DFT results

* CdIn4Sb4S in Cm: r2SCAN+rVV10 shear modulus 21 GPa, Young's modulus 54 GPa
* Cd8Zn23CoTe32 in P-42m: r2SCAN+rVV10 density 5.74 g/cm³, energy above competing phases 18 meV/atom, cohesive energy 2.60 eV/atom, states at Fermi level 0.00 per eV per atom